According to HSE06, Zr3Se3S2Te (space group P1) has a theoretical band gap of 0.9 eV.
At the PET-MAD-S 1.6 (machine-learned potential) level, Mg3Zn3S2Te4 (space group Cm) shows a shear modulus (Hill average) of 20.10 GPa, a Young's modulus (Hill average) of 52.68 GPa, a Poisson's ratio (Hill average) of 0.311, a longitudinal speed of sound in a polycrystal of 4.142 km/s, a transverse speed of sound in a polycrystal of 2.171 km/s and an elastic Debye temperature of 239.9 K.
According to PBEsol, 8H-silicon carbide (+3% uniaxial strain along [0001]) has an energy relative to the unstrained cell of 14.88 meV/atom and a uniaxial stress, positive in tension of 15.15 GPa.
At the BEEF-vdW level, NiCo4 (space group I4/m) shows a volume of 11 Å³/atom.
At the TM level, TaInS2 (space group P-6m2) (+2.4% uniaxial strain along [0001]) shows a density of states within about 0.2 eV of the Fermi level of 0.359 states/eV per atom, a mean Fermi velocity of 5.251 10⁵ m/s and a uniaxial stress, positive in tension of 3.066 GPa.
At the r²SCAN+SOC level, Si4C3Ge (space group Pmm2) (+1% biaxial strain in the (001) plane) (remark: doubtful) shows an energy relative to the unstrained cell of 2.443 meV/atom.
At the MS1 level, SnGePb6 (space group P3m1) shows a density of states within about 0.2 eV of the Fermi level of 0.272 states/eV per atom.
According to r2SCAN, LuWN3 (space group Ama2) has an electron effective mass of 1.02 m_e.
According to PET-OMAD-S (machine-learned potential), HgAsP (space group P3m1) has a lowest optical phonon at the zone centre (negative if imaginary) of 31.72 cm⁻¹.
According to r2SCAN, RbCu3SSe (space group P3m1) (on the lattice of CsCu3SSe) has a lowest optical phonon at the zone centre (negative if imaginary) of 53.05 cm⁻¹, a mean electronic relative permittivity of 4.702 and a long-wavelength refractive index (mean over directions) of 2.168.
At the PBEsol level, Ca2NiPtGa (space group Imm2) shows a formation energy of -0.7 eV/atom.
According to r2SCAN, CeCoGe3 (space group I4mm) (-0.5% uniaxial strain along [100]) (remark: without LO-TO splitting) has a highest zone-center phonon of 304 cm-1.